compound	system	functional	remark	result
gas-phase reaction HfCp2Cl2 + SiH(NH2)3 → HfHCpCl2 + Si(NH2)3(cyclo[CHCHCHCHCH])	second reactant: a molecular model of a hydride on nitride; surface modeled: silicon nitride	ωB97X-D3(BJ)	-	length of the newly formed Hf–H bond in the first product 1.83 Å; Mayer bond order of the new Hf-H bond in the first product 0.97; Hirshfeld charge q(Hf) in the first product 0.54 e; length of the new silicon–carbon bond in the second reaction product 1.91 Å; MBO of the newly formed Si–C bond in product 2 0.92; Si Hirshfeld charge (product 2) 0.45 e
a-SiO2 between two Mo(110) contacts (1.8 extra O/nm²)	Si atom (bonded to 3 O at 1.66 to 1.67 Å and 1 Mo at 2.62 Å; 2.1 Å into the amorphous SiO2 from the electrode's outer plane) in a stack	r2SCAN ΔSCF	atoms' shifts narrowly missed their lab check; one small model of the interface; the stack has a lower, rebuilt form; the oxide's binding energies are probably too high	Si 2p core-level binding energy referenced to E_F and calibrated against one experimental peak 101.57 eV
pseudomorphic Al0.25Ga0.75N/GaN(0001)	interstitial H (charge -1; 2.3 Å into the Al0.25Ga0.75N from the interface at the Ga face (0001) of GaN; nearest its centre are H at 0.0 Å, Ga at 1.8 Å and Ga at 1.8 Å) in a stack	PBEsol on HSE06 geometries	atoms' shifts narrowly missed their lab check; one small model of the interface; the alloy is an ordered stand-in	mean defect-induced chemical shift of the gallium 2p binding energy (initial state, 3 atoms at 1.8 Å from the defect centre) -0.71 eV; defect-induced initial-state N 1s binding-energy shift averaged over 3 atoms 2.4 Å from the defect center (lower-valued of 2 site types at that distance) -0.80 eV; defect-induced ΔE_B(N 1s) (initial state, averaged over 3 atoms 2.4 Å from the defect center, higher of 2 distinct values there) -0.55 eV; mean defect-induced chemical shift of the gallium 2p binding energy (initial state, 3 atoms at 2.6 Å from the defect centre) -0.33 eV; change in initial-state Ga 2p binding energy caused by the defect at one atom 3.7 Å from its centre -0.47 eV; mean defect-induced chemical shift of the gallium 2p binding energy (initial state, 2 atoms at 3.8 Å from the defect centre) -0.47 eV
α-cristobalite SiO2(101) hydroxylated with 4.9 single silanols per nm², with Cl in place of 2.5 OH per nm²	in-plane supercell area: 1.63 nm2	HSE06//r2SCAN+rVV10	-	VBM position of the slab on the absolute vacuum scale -9.28 eV; LUMO energy of the slab with respect to the vacuum level -1.52 eV